We ran DFT-r2SCAN on ScCu₄Sn in #216 and found that its DOS within ~0.4 eV of EF is 0.565 states/eV per atom.